When a free-standing (-111) film of 5 cation layers cut from monoclinic (P21/c) ZrO2 (with 1 HCl taken up on each face per 44 Å² cell) is calculated with r2SCAN+rVV10 (remark: not checked against measurements), the mean metal–ligand bond distance ⟨d⟩ in metal layer 1 numbered from the surface and averaged over the two faces is 2.157 Å, the mean metal–ligand bond distance ⟨d⟩ in metal layer 2 numbered from the surface and averaged over the two faces is 2.144 Å and the mean metal–ligand bond distance ⟨d⟩ in metal layer 3 numbered from the surface and averaged over the two faces is 2.143 Å. When an unsupported (011) thin film of polar orthorhombic HfO2 (space group Pmn21) with a thickness of 8 metal-atom layers (bare slab, face polarity assigned from the unrelaxed cut, indices in the 3.4 × 5.1 × 3.8 Å basis) is calculated with r2SCAN+rVV10 (remark: not checked against measurements; the film left that phase as it relaxed, and what it became depends on the search; the phase may yet survive in DFT; a lower form may have been missed), the average bond length in cation layer 1 from the positive polar surface is 2.104 Å, the average bond length in cation layer 2 from the positive polar surface is 2.122 Å, the average bond length in cation layer 3 from the positive polar surface is 2.121 Å, the average bond length in cation layer 4 from the positive polar surface is 2.122 Å, the average bond length in cation layer 5 from the positive polar surface is 2.122 Å and the average bond length in cation layer 6 from the positive polar surface is 2.121 Å.